RS-DDH run on NaO₄Se in P-1 finished: computed electronic band gap = 7.06 eV
MGGAC run on BaY2Hg4 in Immm finished: computed electronic band gap = 0.00 eV